DFT results

Calculations on a neutral copper vacancy (site 2 of 2) in Cu₃AlS₄ (I4̄2m) (periodic cell with 40 atoms) with DFT-LDA yield an electronic density of states near the Fermi level (within about 0.4 eV) of 0.647 states/eV per atom.

Calculations on Cd substituting for Mg (8-fold site) in Mg4Au5Cu (P4/mmm) (1 in 16) with r2SCAN meta-GGA yield an a-axis lattice constant of 3.272 Å, a lattice constant c of 15.79 Å, a mean dopant-site bond length (CN = 8) of 2.901 Å and a relative change in mean atomic volume of 0.436 %.

Calculations on substitutional sulfur on the chlorine site in a sheet of LiO₂Cl (1-in-8 replacement) with HSE06 hybrid DFT yield a theoretical maximum bandgap in the neighbourhood of the Fermi energy of 2.936 eV, a theoretical E_gap (HOMO-LUMO) of 2.936 eV and a net μ_spin per cell of 1 μ_B.

Calculations on substitutional silver on the gold site in Au₃Cu (Pm3̄m) (1-in-24 replacement) with r2SCAN meta-GGA yield an a-axis lattice constant of 4.011 Å, a mean dopant-site bond length (CN = 12) of 2.834 Å and a relative change in mean atomic volume of -0.067 %.

Calculations on the (010) surface of KCNSe (P21/c) (11.2 Å film) with HSE06 hybrid DFT yield a theoretical minimum direct band gap of 4.591 eV.

With HSE06 hybrid DFT, we obtain for the (101) surface of Fe2CoB2 (P4/mbm) (5.0 Å film) (remark: doubtful) an E_vac − E_F of 4.3 eV.

With DFT-LDA, we obtain for the (1 1 0) facet of HgGeSb₂ (I4̄2d) (11.2-Å-thick slab) a theoretical E_gap of 0.1 eV.

With MACE-MPA-0 (machine-learned potential), we obtain for a neutral silicon vacancy in TiPtSi (P6₃mc) (36-atom cell, μ_i = μ_i(pure element)) a defect formation energy of 2.5 eV.

Calculations on the (1 1 0) facet of LaPdIn₄ (Cmcm) (8.8-Å-thick slab) with HSE06 hybrid DFT yield a theoretical E_gap of 0.0 eV.

With DFT (PBEsol), we obtain for the (0 1 0) facet of CrMoAs₂ (Pmc2₁) (18.7-Å-thick slab) a surface energy γ of 2.5 J/m².

With HSE06 hybrid DFT, we obtain for a (0001)-oriented film of Fe₂Co₃ (thickness ≈ 8 Å, indexed as {111} in the underlying cubic cell, Mn substituted for the outermost Co) (remark: doubtful: the result may owe much to the strain of another method's geometry) an E_vac − E_F of 3.5 eV.

With r2SCAN+D3(BJ), we obtain for an ultrathin sheet of VPtSe₃Te (Pm) (2L) (remark: doubtful) an E_vac − E_F of 5.4 eV.